DFT results

DFT-r2SCAN gives Sn5AuMn4 (space group P4/mmm, tetragonal) (remark: doubtful: it includes the strain energy of another functional's geometry) a formation energy of 0.26 eV per atom.
RPA@r2SCAN predicts that TiS2 (space group P63/mmc) has a formation energy of -1.34 eV per atom. As measured, TiS2 (P-3m1) has a formation enthalpy of -400.8 kJ/mol (298.15 K).
DFT (LDA) predicts that Zr3O (space group P6_322, hexagonal) (remark: doubtful: it includes the strain energy of another functional's geometry) has a formation energy of -1.62 eV per atom.
DFT-HSE06 predicts that Na2CsP (space group Fm-3m, cubic) has a formation energy of -0.19 eV per atom.
r2SCAN+D3(BJ) predicts that InSbTe3 (space group Cmc2_1, orthorhombic) has a formation energy of -0.26 eV per atom.
r2SCAN+SOC gives BAl2P2As (space group P3m1) (remark: doubtful: it includes the strain energy of another functional's geometry) a formation energy of -0.39 eV per atom.
DFT-HSE06 gives Ni3CoFe4 (space group P4/mmm, tetragonal) a formation energy of -0.15 eV per atom.
mBEEF gives Sn2Ba4SO7 (space group C2/m, monoclinic) (remark: doubtful: it includes the strain energy of another functional's geometry) a formation energy of -2.38 eV per atom.